Computed values

triclinic VMn6HgO12 (P-1) / PBE+U / ΔHf: -1.9 eV per atom
fluorite-type Ga2Pt (Fm-3m) / DFT (PBEsol) / electronic DOS in a window of about ±0.2 eV centered on the Fermi energy: 0.387 states/eV per atom / ⟨vF⟩: 10.46 10⁵ m/s
orthorhombic AlBiO3 (Pmm2), at a pressure of 3 GPa / MACE-MPA-0 (machine-learned potential) / average volume per atom: 13 A^3/atom
cubic Mg3Sb (Pm-3m) / PET-OMAD-S (machine-learned potential) / longitudinal wave speed cL in a polycrystal: 4.042 km s⁻¹ / speed of sound (shear waves, polycrystal): 1.655 km s⁻¹ / elastic-constant Debye temperature TD: 197.8 K
TiZrSnS6, free-standing 2D crystal / DFT (PBEsol) / hole effective mass mh* harmonically averaged over directions: 0.257 m_0
orthorhombic CoY2AsO7 (Imma) / r2SCAN meta-GGA / maximum local spin moment: 2.990 μ_B
monoclinic SnGe4Si7 (Cm), uniaxially strained by +2.25% along [010] / DFT-LDA / hole effective mass mh* harmonically averaged over directions: 0.151 m_0
anatase TiO2 (I41/amd) / DFT (PBE) / minimum optical phonon frequency ω_min at the Γ point (imaginary modes negative): 119.1 cm-1 / direction-averaged optical dielectric constant: 6.716 / isotropically averaged refractive index n(λ → ∞): 2.592 / refractive index difference ne − no: -0.106 [measured: electronic permittivity = 6.25 (anatase, single crystal, from square of refractive index), refractive index = 2.52 (anatase, powder, pigment), size of the birefringence = 0.073 (anatase, at 589 nm)]
rhombohedral NiCo3Fe (R3m) / DFT (PBEsol) / electronic DOS in a window of about ±0.2 eV centered on the Fermi energy: 1.192 states/eV per atom / spin polarisation in the vicinity of the Fermi level: -62.48 % / maximum local spin moment: 2.270 μ_B
hexagonal CoP (P63/mmc) / LAK / electronic DOS in a window of about ±0.2 eV centered on the Fermi energy: 0.507 states/eV per atom / ⟨vF⟩: 5.337 10⁵ m/s
monoclinic Ta6C5 (C2/m) / PET-OMat-S (machine-learned potential) / average volume per atom: 12 A^3/atom
TaAs (I41md) / PET-OMAD-S (machine-learned potential) / bulk modulus B0: 179 GPa